We ran r²SCAN on a freestanding nanowire (growth direction [100], diameter 0.48 nm) of cubic PtAl (P2$_{1}$3, No. 198) (modeled as a periodic Al$_{3}$Pt$_{3}$ cell of 6 atoms) (remark: partly reconstructed from the ideal cut) and found that its electronic density of states at the Fermi energy, N(E$_{F}$) is 0.357 states/(eV atom).